First-principles data

formula  symmetry  system  functional  remark  result
SnGe3Si8  P3m1  -  PBE0  -  calculated maximum gap around the Fermi energy 1.411 eV; calculated E_LUMO − E_HOMO 1.411 eV
Al2PAs  R3m  neutral Al_As defect, +1.2% biaxial strain in the (0001) plane (cubic {111}), 28-atom supercell  PBEsol0  doubtful  calculated maximum gap around the Fermi energy 1.222 eV